First-principles data

When SrCu8P4 (I4/m, no. 87) is calculated with r2SCAN, the shear modulus is 33.1 GPa, the Young's modulus is 89.4 GPa, the Poisson ratio is 0.35, the density is 6.19 g/cm³, the hydrostatic bulk modulus is 101 GPa and the universal anisotropy index is 0.57.

We ran r2SCAN on NiRh4CuAl2 (P4/mmm, no. 123) and found that its shear modulus is 94.8 GPa, its Young's modulus is 248 GPa, its Poisson ratio is 0.31, its density is 9.45 g/cm³, its hydrostatic bulk modulus is 217 GPa and its universal anisotropy index is 0.94.

We ran r2SCAN+rVV10 on C19H20O4 (P1, no. 1) and found that its shear modulus is 4.4 GPa, its Young's modulus is 11.8 GPa, its Poisson ratio is 0.35, its density is 1.41 g/cm³, its hydrostatic bulk modulus is 12.9 GPa and its universal anisotropy index is 11.

We ran r2SCAN on La2IrPtZn (P4/nmm, no. 129) and found that its shear modulus is 24.8 GPa, its Young's modulus is 67.2 GPa, its Poisson ratio is 0.35, its density is 10.2 g/cm³, its hydrostatic bulk modulus is 75.7 GPa and its universal anisotropy index is 0.05.